DFT results

1. low-density amorphous InGaZnO4 (5.53 g/cm³), O atom (of a hydroxyl; neighbours Zn at 1.97 Å (which has 4 O), Ga at 2.21 Å (5 O), In at 2.25 Å (6 O); H at 0.968 Å; 0.97 Å from the defect) at interstitial H (charge +1; as a hydroxyl; nearest metals Zn at 2.5 Å, Ga at 2.7 Å, In at 2.8 Å, Zn at 2.9 Å and Zn at 3.0 Å): r2SCAN ΔSCF (remark: a learned potential made the glass; without the cell's charged background, about 0.2 eV higher per unit of positive charge) core-level O 1s binding-energy shift (relative to its element's mean in the defect-free film) 2.03 eV
2. regular-density glassy SiO2 (structure created by bond switching), one Kr atom, static structure, most stable location in one simulation box, center-to-nearest-atom distance in undisturbed glass: 2.85 Å, shortest contact: Kr···O 3.00 Å: r2SCAN+rVV10 (remark: the glass is a bond-switching model) harmonic wavenumber of the guest with the glass held still (highest mode) 100 cm-1, harmonic wavenumber of the guest with the glass held still (2nd highest mode) 50 cm-1, harmonic wavenumber of the guest with the glass held still (3rd highest mode) 40 cm-1
3. bare Ru(0001), reaction Ru(chd)(CO)3 → C9H7O3Ru* + H* (by C-H scission; Ru(chd)(CO)3 = tricarbonyl(1,3-cyclohexadiene)ruthenium) at a full inhibitor layer of pyridine (bound by pyridine → pyridine*; 2.5 per nm²), 1.57 nm² cell: rev-vdW-DF2//r2SCAN+rVV10 (remark: not checked against measurements; the inhibitors move aside, over an unknown barrier) transition-state energy (relative to the separated reactants) 1.08 eV, activation barrier (from the adsorbed state) 1.65 eV, shift of the transition-state energy by the inhibitor (inhibited less uninhibited surface, each at its best site) 3.48 eV
4. bare (111) face of copper, reaction Ru(dmbd)(CO)3 → Ru(CO)3* + dmbd* (Ru(dmbd)(CO)3 = tricarbonyl(2,3-dimethylbutadiene)ruthenium) at a full inhibitor layer of ethanol (bound by EtOH → C2H5O* + ½ H2; 4.7 per nm²), less one molecule per cell,, cell footprint 1.48 nm², gas pressure set to 10 Pa: transition-state theory on rev-vdW-DF2//r2SCAN+rVV10 (remark: not checked against measurements; a by-product's leaving isn't counted; from a constrained structure, not a true saddle; the inhibitors move aside, over an unknown barrier; the product can fall back, so it assumes a further step that takes 1 s; with estimated vibrations) log10 of the net rate per site in s⁻¹, ignoring competing reactions (150 °C) -8.8, log10 of the net rate per site in s⁻¹, ignoring competing reactions (250 °C) -9.9, log10 of the net rate per site in s⁻¹, ignoring competing reactions (350 °C) -10.6
5. La-doped m-HfO2 (P21/c), 6.25 cat% La, with 1.56% compensating O vacancies, zero stress, one Hf30La2O63 special quasirandom structure (SQS): HSE mean static permittivity (at fixed strain) 17.9, lowest principal static permittivity (at fixed strain) 15.3, middle principal static permittivity (at fixed strain) 18.5, highest principal static permittivity (at fixed strain) 19.8
6. a-Al2O3 (7.2 OH/nm²), MoO2Cl2 adsorbed on a full inhibitor layer of pivalic acid (bound by tBuCOOH + OH* → C5H9O2* + H2O; 3.6 per nm²), less one molecule per cell,, cell footprint 1.11 nm², gas pressure set to 10 Pa: transition-state theory on rev-vdW-DF2//r2SCAN+rVV10 (remark: not checked against measurements; one patch of a glass that a learned potential made; the slab has a lower form; with estimated vibrations) log10 of the equilibrium fractional coverage by the intact molecule, ignoring reactions (400 °C) -7.4
7. breakdown of Al(CH3)3Cl already adsorbed on Al/Co-terminated CoAl(110) into Al(CH3)2Cl* and CH3*: RPBE//rev-vdW-DF2 (remark: no saddle, as the path falls straight to the products; further bonds break past the saddle) energy of the proposed path's top above the adsorbed reactant 0.66 eV
8. a free-standing (001) film of 6 cation layers cut from monoclinic (P21/c) HfO2, bare: r2SCAN+rVV10 (remark: not checked against measurements; rough) energy of a triplet state above the singlet 4.6 eV